DFT results

[optB88-vdW//r²SCAN+rVV10] amorphous Al2O3 surface with an OH density of 7.2 nm⁻², reaction Mo(C6H6)2 → Mo(C6H6)* + C6H6 at a full inhibitor layer of acetylacetone (enol) (bound by Hacac + OH* → C5H7O2* + H2O; 3.6 per nm²), 1.11 nm² cell (remark: not checked against measurements; a structure isn't fully relaxed; one patch of a glass that a learned potential made; the slab has a lower form): reaction energy with the products still adsorbed, referenced to the separated reactants = 0.37 eV, ΔE, separated reactants → separated products = 1.02 eV